RPBE//rev-vdW-DF2 predicts that N2H4* → NH2NH* + H* on Mo(110) precovered with 7.1 CO/nm² (1.12 nm² cell) has an intrinsic activation energy of the surface step, from the adsorbed reactant of 0.84 eV, an Ea of the reverse step, with the products adsorbed apart as the reference of 1.56 eV and a transition-state energy relative to that on the clean surface, both referenced to the gas phase of -0.05 eV.
DFT-r2SCAN predicts that an In atom (bonded to 5 O; 3.99 Å from the defect) (the lower in coupling of 2 such) at an O vacancy holding two H (charge 0; as two H on metals; the missing O was bonded to 2 In and 2 Zn; nearest metals In at 2.1 Å, Zn at 2.3 Å, In at 2.4 Å, Zn at 2.6 Å and Zn at 3.7 Å) in amorphous mixed oxide of indium, gallium and zinc in the atomic proportions 5:1:3 (remark: such values missed their lab check, which had only other elements; a learned potential made the glass) has a nuclear quadrupole interaction constant C_Q(¹¹⁵In) of -162 MHz and an asymmetry parameter η of the electric field gradient tensor of 0.77.
DFT-HSE06 gives the Be(C)-Be(C) associate in diamond (carbon) (charge +1, spin 1/2, about Cs symmetry, nucleus: C with 3 C at 1.51 to 1.52 Å and 1 Be at 1.80 Å, with the most spin) an isotropic ¹³C hyperfine coupling constant of 91.9 MHz, a dipolar ¹³C hyperfine coupling constant T (A∥ = a_iso + 2T) of 37.1 MHz, an integrated spin magnetization in the atom's Voronoi volume of 0.308 electrons, a PAW-sphere s spin population of the atom of 0.019 electrons and a p-projected spin magnetization within the atom's PAW sphere of 0.201 electrons.
RPBE//rev-vdW-DF2 gives H2O adsorbed on the (10-15) surface of ruthenium precovered with 1.2 dmpd per nm² (1.69 nm² cell, dmpd: 2,4-dimethylpentadienyl) (remark: the same calculation in rev-vdW-DF2 missed its lab check on clean surfaces) an Ead (negative = bound) of -0.40 eV.
ωB97M-V with measured sublimation enthalpies gives the reaction Cu(hfac)(vtms)(g) + 1/2 AlH3(N(CH3)3)(g) → Cu(s) + 1/2 AlH2(hfac)(g) + 1/2 Hhfac(g) + vtms(g) + 1/2 N(CH3)3(g) (Hhfac: hexafluoroacetylacetone (enol), hfac: hexafluoroacetylacetonate, vtms: vinyltrimethylsilane, SiC5H12) (remark: this method missed its lab check) a ΔH_298K for the reaction of -0.54 eV.
r2SCAN+rVV10//rev-vdW-DF2 predicts that HCOOH* → CHOH* + O* on Rh(211) precovered with 2.8 CH2CHCH2/nm² (1.07 nm² cell) (remark: the same calculation in rev-vdW-DF2 missed its lab check on clean surfaces' barriers; the layer rearranges into a higher form than its reference, and a lower one may exist; the barrier may be too high, as the path starts above the reactants' lowest state; the slab's lower magnetic state isn't used) has an Ea of the reverse step, with the products adsorbed apart as the reference of 0.85 eV.
DFT-r2SCAN predicts that gallium antimonide (GaSb) [F-43m, cubic] (in biaxial tension in (100), equal strains in the plane, free along its normal) has a d(Ga–Sb) of the most stretched bond at biaxial strain ε = 10% of 2.761 Å, a d(Ga–Sb) of the most stretched bond at biaxial strain ε = 12% of 2.780 Å, a d(Ga–Sb) of the most stretched bond at biaxial strain ε = 14% of 2.796 Å, a d(Ga–Sb) of the most stretched bond at biaxial strain ε = 16% of 2.808 Å, a d(Ga–Sb) of the most stretched bond at biaxial strain ε = 18% of 2.819 Å and a d(Ga–Sb) of the most stretched bond at biaxial strain ε = 20% of 2.811 Å.
DFT-r2SCAN predicts that a Ga atom (bonded to 4 O; 3.81 Å from the defect) at an O vacancy holding one H (charge -1; as H on metal; the missing O was bonded to 1 Ga and 3 Zn; nearest metals Zn at 1.7 Å, Ga at 1.7 Å, Zn at 1.8 Å, Zn at 2.1 Å and Zn at 3.7 Å) in amorphous Ga-Zn-O with Ga:Zn = 1:1 (remark: such values missed their lab check; a learned potential made the glass; it may ionize in a larger cell; metals trap two of the electrons) has a ⁷¹Ga quadrupole coupling C_Q (eQV_zz/h) of -11.3 MHz and an asymmetry parameter η of the electric field gradient tensor of 0.51.
DFT-PBEsol predicts that a kink in the A step (close-packed, with a square microfacet) on the (111) surface of Ir [Fm-3m] (unreconstructed, from the vicinal (15 13 23) surface with kinks 12.2 Å apart and terraces 8.9 Å wide, mean over the Ir atoms with 9 neighbours within 3.25 Å) has an outward displacement from the bulk position normal to the vicinal surface of -0.07 Å, a mean bond strain with respect to the bulk crystal of -1.1 % and an εd − EF (occupied states only) of -3.23 eV.
DFT-r2SCAN predicts that an O atom (bonded to 2 Ga and 1 Zn; 2.72 Å from the defect) at an O vacancy holding two H (charge +2; as one H on metal and a hydroxyl; the missing O was bonded to 2 Ga and 1 Zn; nearest metals Ga at 1.8 Å, Ga at 1.9 Å, Zn at 3.2 Å, Ga at 3.4 Å and Ga at 3.5 Å) in amorphous Ga-Zn-O with Ga:Zn = 2:1 (remark: such values missed their lab check; a learned potential made the glass) has a C_Q (e²qQ/h) of ¹⁷O of 4.85 MHz and an asymmetry parameter η of the electric field gradient tensor of 0.63.
PBEsol on rescaled r2SCAN geometries predicts that an extra F atom in amorphous TaN (mean over cells, most stable site half filled in equilibrium with ideal F2 gas) (remark: not checked against measurements; a most stable site has a host atom moved to another place, and a lower one may have been missed; a learned potential made the glass) has a base-10 logarithm of the gas pressure in bar at 25 °C of -119.3, a base-10 logarithm of the gas pressure in bar at 100 °C of -93.6 and a base-10 logarithm of the gas pressure in bar at 400 °C of -48.2.
DFT-HSE06 predicts that V_O with 2 added H near the a-ZrO2/a-Al2O3 interface (0.1 Å into the amorphous Al2O3 from interface 1) (remark: one site in one model; includes a wider rearrangement of the stack; a lower structure may be missing; the passivant doesn't stay bonded at the defect; not checked against measurements) has a defect passivation energy, H2 molecule reference, mid-gap Fermi level of amorphous ZrO2 (negative = energy released) of -1.23 eV.